Crystal; Space group; System; Theory; Remark; Result
SnTaS3Se; P3m1; Cl incorporated on the S sublattice (Cl_S) (site 2 of 3), substitution level 1/12; r2SCAN+D3(BJ); -; substitution energy 0.16 eV
(110)-oriented AlCoVTi surface; F-43m; thickness t = 8.4 Å; LDA; -; WF 4.56 eV
NbW2Mo3; Cmmm; -; mBEEF; -; DOS within ~0.2 eV of EF 0.464 states/eV per atom
SnSiGe2; Amm2; neutral Ge-on-Sn antisite (next to 4 Ge), 32-atom cell; LDA; -; calculated HOMO-LUMO energy gap ΔEHL 0.000 eV
(110)-oriented GaCoFe4 surface; P4/mmm; thickness t = 8.1 Å; r²SCAN; -; "DOS within ~0.2 eV of EF 0.583 states/eV per atom; spin polarization near EF -42.74 %; max. atomic spin moment ms 3.003 μ_B"
Mg2Cd2STe3; Pm; As substituting for S, 1 in 4; HSE; doubtful: the k-mesh, or the interpolation on it, may be too coarse; calculated largest gap near EF 1.811 eV
W2B; I4/mcm; Zr incorporated on the W sublattice (Zr_W), substitution level 1/16; r²SCAN; -; DOS within ~0.4 eV of EF 0.477 states/eV per atom
(110)-oriented AlNiSc2 surface; P4/mmm; thickness t = 9.1 Å; HSEsol; -; WF 3.75 eV
WMoSeTe3; -; S substituting for Te (site 1 of 3) in a sheet, 1 in 18; HSE; doubtful: it includes the strain energy of another functional's geometry; substitution energy -1.03 eV
LuOBr; R-3m; -; HSE06+D3; -; "lattice parameter a 3.751 Å; cell parameter along the c axis 29.90 Å; density 7.409 g/cc; mean nearest-neighbour (NN) spacing 2.450 Å; mean layer spacing 9.966 Å"
(100)-oriented PdV2 surface; P4/nmm; thickness t = 4.4 Å; r²SCAN; -; "mean nearest-neighbour (NN) spacing 2.422 Å; film thickness (nucleus to nucleus) 3.521 Å; minimum distance between any two atoms 2.098 Å"
Hf3Te2; I4/mmm; Al incorporated on the Hf sublattice (Al_Hf) (10-fold site), dopant: Al, 6.67%; TASK; -; DOS within ~0.4 eV of EF 0.439 states/eV per atom
ordered Cd0.5Zn0.5GeO3; C2/c; -; BLYP; -; V/N 14.2 Å³ per atom
PaCl4; I41/amd; (001) surface, 7.5 Å film; r²SCAN; -; max. atomic spin moment ms 1.104 μ_B
RbInPo; Cmcm; (001) surface, 13.8 Å film; GGA-PBEsol; -; valence band maximum below the vacuum level 3.41 eV
PdNi3Co4; P-6m2; -; PET-OMat-S (machine-learned potential); -; bulk modulus B0 183 GPa